Calculated properties

At the SevenNet-l3i5 (machine-learned potential) level, the Zr-Fe-Ga compound Zr₂Fe₃Ga (No. 194) (under biaxial strain of +0.8% in the (101̄0) plane) shows a ΔE vs. the undeformed cell of 1.193 meV/atom and a mean in-plane stress (negative in compression) of 1.580 GPa.
At the GGA-PBEsol level, the strontium calcium oxide SrCaO₂ (No. 187) (+2% strain along the [11̄00] axis, no transverse cell relaxation) shows a computed VBM–CBM gap of 2.95 eV.
At the GGA-PBEsol level, orthorhombic CaBr₂ (-1% strain applied along the [010] axis) shows a computed VBM–CBM gap of 4.50 eV.
According to GGA-PBEsol, the barium strontium oxide BaSr₂O₃ (No. 164) has a Hill-averaged shear modulus G_H of 50.35 GPa, a VRH Young's modulus of 126.7 GPa, an elastic modulus C11 of 150.3 GPa, an elastic modulus C12 of 52.05 GPa and an elastic modulus C13 of 56.77 GPa.
According to PBE+D3(BJ), HfPtSe4 (C2/m) has a Hf-site bond length averaged over the 6 nearest neighbours of 2.659 Å.
At the GGA-PBEsol level, the lutetium manganese antimonide LuMn₂Sb₂ (No. 164) shows a magnetic moment per atom of 0.00 μ_B/atom.
At the GGA-PBEsol level, TiTaCo2Al8 (Imm2) shows a formation enthalpy of -0.23 eV atom⁻¹.
At the WC level, an isolated sheet of Sn₂SSe shows a VBM depth below vacuum of 4.25 eV.
According to rVV10, the niobium molybdenum sulfide NbMoS₄ (No. 8) has a N(E) within ~0.2 eV of E_F of 0.506 states/eV per atom, a Hill-averaged shear modulus G_H of 32.02 GPa, a VRH Young's modulus of 80.46 GPa and a polycrystalline Poisson's ratio ν (Hill average) of 0.256.
At the GGA-PBEsol level, the cadmium tin oxide CdSnO₃ (No. 12) shows a V/N of 14.0 Å3/atom.
At the rev-vdW-DF2 level, FeZnPBr (No. 160) (remark: not the ground state) shows a N(E) within ~0.2 eV of E_F of 0.939 states/eV per atom, an average electron speed at the Fermi level of 2.132 10⁵ m/s, a spin polarisation near the Fermi level of -58.01 % and a largest single-site spin moment (m_max) of 2.541 μ_B.
At the GFN1-xTB (tight binding) level, Ni₄GeSi₃ (No. 4) (under biaxial strain of -3% in the (001) plane) (remark: doubtful: it relaxed to a cell whose proportions differ from the given one's by over 8%) shows a V/N of 13.6 Å3/atom.